Simulation summary

[r²SCAN+rVV10] α-cristobalite SiO₂(101) surface with 4.9 single silanol groups/nm², reaction O-Sn(NMe2)(OH)2* + H2O → O-Sn(OH)3* + HNMe2 (co-reactant's ligand exchange; following O-H* + Sn(NMe2)4 → O-Sn(NMe2)3* + HNMe2 and then O-Sn(NMe2)3* + H2O → O-Sn(NMe2)2(OH)* + HNMe2 and then O-Sn(NMe2)2(OH)* + H2O → O-Sn(NMe2)(OH)2* + HNMe2; the grafted Sn is bonded to one O of the surface), A_cell = 1.63 nm²: zero-point correction to the activation barrier (from the adsorbed state) = -0.10 eV, zero-point correction to the transition-state energy (relative to the separated reactants) = 0.01 eV, zero-point correction to the adsorption energy before reaction = 0.11 eV, zero-point correction to the reaction energy (from the separated reactants to the separated products) = 0.07 eV
[LAK on r²SCAN geometries] indium gallium oxide (amorphous, 2 In per 1 Ga), O atom (bonded to 3 In and 1 Ga; to 2 In and 1 Ga without the defect; 2.74 Å from the defect) at an O vacancy with one H 2.6 Å away (charge -1; as H on metal; the missing O was bonded to 2 In and 1 Ga; the metals nearest to the vacant site are In at 1.4 Å, In at 1.9 Å, Ga at 2.2 Å, In at 3.4 Å and In at 3.4 Å) (remark: such values missed their lab check; a learned potential made the glass; metals trap two of the electrons, and in HSE06 such forms are almost never as stable as charge +1; the sign means little, as η is near 1): quadrupole coupling C_Q of ¹⁷O = 2.47 MHz
[r²SCAN+rVV10] (NH₂ + H)/AlN(10-10) (1 NH₂ per top Al site, 1 H per top N site), etch step *NH + HI(g) → I (held as an anion, near the surface but with no covalent bond to it) + *NH-H (HI splitting its H-I bond), A_cell = 0.93 nm² (remark: not checked against measurements; other bonds change too): reaction energy (from the separated reactants to the product) = -1.69 eV
[harmonic transition-state theory on rev-vdW-DF2] TaCl₅* → TaCl₄* + Cl* on I-precovered, Al-terminated Al₃Ta(110) (4.3 I/nm²), slab cell with a surface area of 1.4 nm² (remark: this method missed its lab check on clean surfaces' barriers): log10 of the forward rate constant in s⁻¹ (200 °C) = 6.8, log10 of the forward rate constant in s⁻¹ (300 °C) = 7.8, log10 of the forward rate constant in s⁻¹ (400 °C) = 8.6
[binary-encounter-Bethe (BEB) theory on G0W0 levels//ωB97X-D3(BJ)] gaseous NHF, name: fluorohydridonitrogen (remark: not checked against measurements): total electron-impact ionization cross section at 200 eV = 2.99 Å², total electron-impact ionization cross section at 500 eV = 1.93 Å², total electron-impact ionization cross section at 1000 eV = 1.22 Å²
[r2SCAN] F_i in an m-HfO₂(010) stack between TiN(001) electrodes with 7.5 O/nm² in excess, in monoclinic HfO₂, 10.8 Å from the outermost electrode plane at interface 2, 9.4×10¹³ cm⁻² (remark: one site in one model; only one void was searched; not checked against measurements): formation energy at the electrode's Fermi level (against F2 molecules) = -2.00 eV
[PBEsol on HSE06 geometries] c-silicon, Sn_Si-Pt_Si associate, charge -1, spin 1/2, about C1 symmetry, nucleus: Si with 4 Si at 2.35 to 2.37 Å, 3.86 Å from the atom with the most spin (remark: not a gapped ground state in this method; sensitive to the k-mesh; rough, as it's sensitive to the k-mesh; the isotropic part lacks core polarization): isotropic ²⁹Si hyperfine coupling a = -9.94 MHz, axial ²⁹Si hyperfine coupling b (A∥ = a + 2b) = -1.36 MHz
[PBEsol on HSE06 geometries] diamond (carbon), V_C-Be_C associate, charge -3, spin 1/2, about Cs symmetry, nucleus: C with 4 C at 1.49 to 1.55 Å, 1.49 Å from the atom with the most spin, mean of 2 alike (remark: not a gapped ground state in this method): isotropic ¹³C hyperfine coupling a = -6.72 MHz, axial ¹³C hyperfine coupling b (A∥ = a + 2b) = 0.82 MHz, net spin on the atom (in its Voronoi cell) = 0.002 electrons
[harmonic transition-state theory on r²SCAN+rVV10//rev-vdW-DF2] the reaction Rh(C2H4)2(Cp)* → Rh(C2H4)2* + (Cp)* on Rh(100) (remark: the same calculation in rev-vdW-DF2 missed its lab check on barriers; an adsorbate's ring lies on the surface, and has nearly left its metal; the barrier may be too low, as DFT didn't follow the whole path): log10 of the forward rate constant in s⁻¹ (200 °C) = 10.0, log10 of the forward rate constant in s⁻¹ (300 °C) = 10.5, log10 of the forward rate constant in s⁻¹ (400 °C) = 10.9
[HSE06 on r²SCAN geometries] amorphous mixed oxide of indium, gallium and zinc in the atomic proportions 4:1:1, O atom (bonded to 4 In; 3.96 Å from the defect) at an O vacancy with one H 3.7 Å away (charge -1; as H on metal; the missing O was bonded to 4 In; the metals nearest to the vacant site are Ga at 1.7 Å, In at 1.7 Å, In at 1.8 Å, In at 3.2 Å and Zn at 3.6 Å) (remark: such values missed their lab check; a learned potential made the glass; it may ionize in a larger cell; metals trap two of the electrons, and in HSE06 such forms are almost never as stable as charge +1): quadrupole coupling C_Q of ¹⁷O = 1.88 MHz
[HSE06] m-zirconia, N_O-Ge_Zr associate, charge 0, spin 1/2, on the O site with 3 Zr at a mean 2.09 Å, about C1 symmetry, nucleus: Zr with 6 O at 2.03 to 2.27 Å and 1 N at 2.28 Å, 2.28 Å from the atom with the most spin (remark: this charge is never the stable one; the isotropic part lacks core polarization): axial ⁹¹Zr hyperfine coupling b (A∥ = a + 2b) = 0.87 MHz
[HSE06] tetragonal strontium titanate, Co_Ti, charge -1, spin 2, about C1 symmetry, nucleus: Ti with 6 O at 1.84 to 2.04 Å, 3.87 Å from the atom with the most spin, mean of 3 alike (remark: the ground state is unsure; some of the distortion may be the host's own): net spin on the atom (in its Voronoi cell) = 0.012 electrons, net s spin on the atom (in its PAW sphere) = 0.002 electrons, net p spin on the atom (in its PAW sphere) = 0.003 electrons, net d spin on the atom (in its PAW sphere) = 0.012 electrons
[r2SCAN] 4H-silicon carbide, Hᵢ-V_Si associate, h configuration on the Si sublattice, M(q = 0) = 1 μ_B, M(q = -1) = 2 μ_B (remark: may be a broken-symmetry spin state; the spin is unsure; such values missed their lab check): relaxation energy (charge 0, from the geometry of charge -1) = 0.25 eV, Huang Rhys factor (charge 0, from the geometry of charge -1) = 3.6, effective phonon energy (charge 0, along the 0/-1 configuration coordinate) = 55 meV, relaxation energy (charge -1, from the geometry of charge 0) = 0.25 eV, Huang Rhys factor (charge -1, from the geometry of charge 0) = 3.7, effective phonon energy (charge -1, along the 0/-1 configuration coordinate) = 56 meV
[r2SCAN] Ta₅N₆ in P6₃/mcm, Liᵢ: Bader charge of Li = 0.89 e, magnetic moment of Li = 0 μB, relaxation volume = 1.6 Å³, shortest Li-N distance = 2.15 Å
[r2SCAN] amorphous In₂O₃, 11 non-hydroxyl O atoms (those within 4 Å of the defect) at interstitial H (charge -1; as a hydroxyl; nearest metals In at 2.6 Å, In at 2.7 Å, In at 2.8 Å, In at 3.5 Å and In at 3.6 Å) (remark: not checked against measurements; a learned potential made the glass; the structure isn't a minimum in HSE06; it may ionize in a larger cell; metals trap two of the electrons, and in HSE06 such forms are almost never as stable as charge +1; includes a lasting rearrangement of the glass; without the cell's charged background, about 0.2 eV higher per unit of positive charge): mean initial-state O 1s binding-energy shift (relative to the same atoms without the defect) = 0.08 eV
[DD-PBE0 + transition-state theory with r²SCAN prefactors] interstitial H in amorphous In-Hf oxide (In:Hf = 5:1), mean over sites (remark: a learned potential made the glass; not checked against measurements): log10 of the lowest-barrier hop's rate per second (charge +1, the proton moves to another O, at 100 °C) = 4.7, log10 of the lowest-barrier hop's rate per second (charge +1, the proton moves to another O, at 250 °C) = 7.0, log10 of the lowest-barrier hop's rate per second (charge +1, the proton moves to another O, at 400 °C) = 8.3
[rev-vdW-DF2 with spin-orbit coupling] monolayer PtSe2 on a polar monolayer of α-In2Se3-type In2Te3, 2×2 on √3×√3 cells, rotated by 30°, the polar layer strained to fit, the polar layer's dipole away from PtSe2, which lies on its sixfold side (remark: not checked against measurements): conduction band offset (PtSe2's edge minus the polar layer's) = 0.544 eV, conduction band edge of PtSe2 relative to the vacuum below the polar layer = -3.632 eV
[TASK on r²SCAN geometries] Te-doped Si₃Ge (P-4m2, 3.12% of Ge sites substituted, 3.8×10²⁰ cm⁻³), neutral dopants arranged periodically in an ordered alloy, fixed undoped r2SCAN cell, without spin-orbit interaction (remark: the same calculation in HSE06 missed its lab check): calculated change in the band gap on doping (between the host-like band edges) = -0.251 eV
[PBEsol on r²SCAN geometries] TaN in P-62m, dissolved Cd, rich limits set by the pure elements or spontaneous vacancies, ignoring other compounds (remark: the same calculation in r2SCAN missed its lab check; may not be converged with the cell's size; this route is in doubt): equilibrium activation energy of diffusion by Ta vacancies, from its most stable site (Ta-rich) = 7.68 eV, equilibrium activation energy of diffusion by Ta vacancies, from its most stable site (N-rich) = 4.99 eV
[RPBE on r²SCAN geometries] Ni2Al3 in P-3m1, In on Al's site, the lowest of the inequivalent sites, rich limits set by the pure elements or spontaneous vacancies, ignoring other compounds (remark: not checked against measurements): solution energy (Ni-rich, In from bulk In) = 0.07 eV, solution energy (Al-rich, In from bulk In) = 1.06 eV
[r²SCAN on HSE06 geometries] cubic yttrium oxide, Ge_Y-Al_Y associate, charge 0, spin 1/2, on the Y site with 6 O at a mean 2.28 Å and the Y site with 6 O at a mean 2.28 Å, about C1 symmetry, nucleus: Al with 4 O at 1.82 to 1.89 Å, part of the defect, 3.87 Å from the atom with the most spin (remark: this charge is never the stable one; the isotropic part lacks core polarization): isotropic ²⁷Al hyperfine coupling a = 0.01 MHz, axial ²⁷Al hyperfine coupling b (A∥ = a + 2b) = -0.25 MHz
[r2SCAN] amorphous In-Zn oxide (In:Zn = 5:1), O atom (bonded to 4 In at 2.10 to 2.55 Å), defect-free, quenched sample 3 (remark: such values missed their lab check; a learned potential made the glass): quadrupole coupling C_Q of ¹⁷O = 2.96 MHz, field-gradient asymmetry η = 0.24
[HSE06 on r²SCAN+rVV10 geometries] Gd-substituted m-phase ZrO₂ (P21/c) with a Gd cation fraction of 12.5% and a compensating O-vacancy fraction of 3.12%, lattice-matched to the polar phase's (111) plane under +2% biaxial strain, own minimum-energy orientation, cation disorder from a single Zr₂₈Gd₄O₆₂ SQS (remark: not checked against measurements; the polar phase is strongly distorted; a more distorted form of the stress-free polar phase is lower; 4f levels left out): highest filled level relative to the polar Pca21 film's (aligned at the anions) = -0.17 eV, lowest empty level relative to the polar Pca21 film's (aligned at the anions) = -0.12 eV
[PBEsol on HSE06 geometries] hexagonal La2O3 in P-3m1, Ni on La's site, charge 0, spin 3/2, about C3v symmetry, nucleus: La with 7 O at 2.34 to 2.74 Å, 3.34 Å from the atom with the most spin, mean of 3 alike (remark: hardly checked against measurements for such a metal; the isotropic part lacks core polarization): isotropic ¹³⁹La hyperfine coupling a = -1.70 MHz, axial ¹³⁹La hyperfine coupling b (A∥ = a + 2b) = 0.46 MHz